Crystal; System; Method; Remark; Result
the reaction SiHCl3* → SiHCl2* + Cl* on Si-terminated tetragonal MoSi2(112) precovered with 3.6 (Cp) per nm²; 1.65 nm² cell; harmonic transition-state theory on r2SCAN+rVV10//rev-vdW-DF2; "the same calculation in rev-vdW-DF2 missed its lab check on clean surfaces' barriers; the layer rearranges into a higher form than its reference, and a lower one may exist; the barrier may be too high, as the path starts above the reactants' lowest state; the search may have missed a lower arrangement of the layer; DFT didn't follow the whole path"; lg(k_rev/s⁻¹) at 300 °C, site-normalised, unit coverages -3.0
H₂* + Cl* → HCl* + H* step on Al/Co-terminated CoAl(110) bearing a Cl precoverage of 7.7 atoms per nm²; 0.91 nm² cell; harmonic transition-state theory on r2SCAN+rVV10//rev-vdW-DF2; "the same calculation in rev-vdW-DF2 missed its lab check on clean surfaces' barriers; the energy of spin polarization is rev-vdW-DF2's; DFT didn't follow the whole path; the slab's lower magnetic state isn't used"; lg(k_rev/s⁻¹) at 300 °C, site-normalised, unit coverages 6.2
reaction Pt(MeCp)(CH3)2* → Pt(CH3)2* + (MeCp)* on Si-terminated PtSi(011) (axes b < a < c); -; harmonic transition-state theory on RPBE//rev-vdW-DF2; a pose with a barely broken bond is lower; lg(k_rev/s⁻¹) at 300 °C, site-normalised, unit coverages -0.9
the reaction Rh(MeCp)(chd)* → Rh(cyclo[CH2CHCHCHCHCH])(MeCp)* + H* on Rh(111); chd: 1,3-cyclohexadiene; harmonic transition-state theory on RPBE//rev-vdW-DF2; an adsorbate's ring lies on the surface, and has nearly left its metal; lg(k_rev/s⁻¹) at 300 °C, site-normalised, unit coverages 1.0
the reaction AlH(CH3)2* → AlH(CH3)* + CH3* on Al/Ni-terminated NiAl(110) precovered with 22.4 Ni per nm²; 0.94 nm² cell; harmonic transition-state theory on rev-vdW-DF2; "this method missed its lab check on clean surfaces' barriers; an adsorbed state may be short-lived; the surface itself rearranges; the program warned about an electronic state; the layer rearranges into a lower form than its reference"; lg(k_rev/s⁻¹) at 300 °C, site-normalised, unit coverages 7.3
reaction Si2H6* → 2 SiH3* on Co/Si-terminated CoSi(100) precovered with 3.2 Me-amd per nm²; 1.56 nm² cell, Me-amd: N,N'-dimethylacetamidinate; harmonic transition-state theory on optB88-vdW//rev-vdW-DF2; "the same calculation in rev-vdW-DF2 missed its lab check on clean surfaces' barriers; the layer has a lower arrangement that the search missed; the saddle has no imaginary mode on a rigid slab"; "lg(k_rev/s⁻¹) at 300 °C, site-normalised, unit coverages 2.4; base-10 logarithm of the reaction probability per incident gas molecule at 300 °C, if not blocked by the layer -1.4"
the reaction HF* → F* + H* on Ru(0001) precovered with 11.8 F per nm²; 1.02 nm² cell; harmonic transition-state theory on optB88-vdW//rev-vdW-DF2; the same calculation in rev-vdW-DF2 missed its lab check on clean surfaces' barriers; "lg(k_rev/s⁻¹) at 300 °C, site-normalised, unit coverages 8.3; base-10 logarithm of the reaction probability per incident gas molecule at 300 °C, if not blocked by the layer -11.4"
dissociation of adsorbed SiH₂I₂ into adsorbed SiH₂I and I on the F-covered, Si-terminated NbSi₂(101̄2) surface (16.3 F nm⁻²); 1.53 nm² cell; harmonic transition-state theory on rev-vdW-DF2; "this method missed its lab check on clean surfaces' barriers; the surface itself rearranges; the layer rearranges into a higher form than its reference, and a lower one may exist; an adsorbed state may be short-lived; the layer has a lower arrangement that the search missed; may include a further rebuilding of the surface; only an estimate, as no saddle converged"; lg(k_rev/s⁻¹) at 300 °C, site-normalised, unit coverages 1.9
the reaction AlH(CH3)2* → Al(CH3)2* + H* on Al-terminated θ-CuAl2(001) precovered with 6.8 I per nm²; 1.46 nm² cell; harmonic transition-state theory on RPBE//rev-vdW-DF2; "the surface itself rearranges; the layer rearranges into a higher form than its reference, and a lower one may exist"; lg(k_rev/s⁻¹) at 300 °C, site-normalised, unit coverages 1.0
the reaction SiH3CH3* → SiH2CH3* + H* on Si-terminated C54-TiSi2(111) precovered with 5.9 I per nm²; 1.36 nm² cell; harmonic transition-state theory on optB88-vdW//rev-vdW-DF2; "the same calculation in rev-vdW-DF2 missed its lab check on clean surfaces' barriers; the surface itself rearranges; the layer has a lower arrangement that the search missed; the layer rearranges into a higher form than its reference, and a lower one may exist"; lg(k_rev/s⁻¹) at 300 °C, site-normalised, unit coverages 6.0
reaction Ir(cod)(Cp)* + O* → Ir(Cp)* + cyclo[CH(O)CH2CH2CHCHCH2CH2CH]* on Ir(211); cod: 1,5-cyclooctadiene; harmonic transition-state theory on rev-vdW-DF2; "this method missed its lab check on barriers; the saddle is only one stage's, and another may be higher; the barrier may be far too high, as the path may not begin at the reactant's lowest pose; DFT didn't follow the whole path"; lg(k_rev/s⁻¹) at 300 °C, site-normalised, unit coverages -23.3
the reaction CuI* + Al* → AlI* + Cu* on Cu(111); -; harmonic transition-state theory on r2SCAN+rVV10//rev-vdW-DF2; "the same calculation in rev-vdW-DF2 missed its lab check on barriers; the saddle is only one stage's, and another may be higher; DFT didn't follow the whole path"; lg(k_rev/s⁻¹) at 300 °C, site-normalised, unit coverages 11.9